Computed values

- Ru3CuAl2 in P-3m1: TM (remark: doubtful: it includes the strain energy of another functional's geometry) formation energy -0.27 eV/atom
- Al2Ir2La in P4/nmm: r²SCAN+D3(BJ) formation energy -0.95 eV/atom
- AsP3 in P-1: vdW-DF2 formation energy 0.02 eV/atom
- Ag3PtAlGa in Pm: DFT-PBEsol formation energy -0.26 eV/atom
- La6NSe3S2 in C2/m: WC (remark: doubtful: it includes the strain energy of another functional's geometry) formation energy -2.06 eV/atom
- Sc6O5 in C2/m: SevenNet-l3i5 (machine-learned potential) formation energy -2.68 eV/atom
- KBaSb in P63/mmc: MS2 (remark: doubtful: it includes the strain energy of another functional's geometry) formation energy -0.86 eV/atom
- Al3AgNi2 in P3m1: DFT-PBEsol formation energy -0.20 eV/atom